Relaxed structures from a DFT study of the gas-phase abstraction RuF5 + GeH3 → RuF4 + GeH3F

They can include metastable forms and fragments. Learned potentials proposed many of the starting structures.

The products' complex (5 F, 1 Ge, 3 H and 1 Ru atoms, quintet), relaxed in ωB97X-D3(BJ):
10
pbc="F F F"
Ru 0.927 1.011 -0.977
F -0.281 2.218 -1.667
F -0.255 0.492 0.903
F 1.93 2.385 -0.284
F 2.243 -0.202 -0.519
F -0.051 -0.385 -1.728
Ge -1.015 -1.146 1.032
H -2.225 -1.072 0.11
H -1.363 -1.196 2.519
H 0.089 -2.106 0.61

The reactants' complex (5 F, 1 Ge, 3 H and 1 Ru atoms, quintet), relaxed in ωB97X-D3(BJ):
10
pbc="F F F"
Ru -0.562 0.668 0.633
F -1.036 2.018 -0.508
F -1.14 1.525 2.118
F 1.145 1.343 0.735
F 0.017 -0.843 1.551
F -2.167 -0.17 0.321
Ge 0.806 -1.536 -1.008
H -0.046 -0.136 -0.914
H 0.814 -1.648 -2.551
H 2.168 -1.221 -0.377
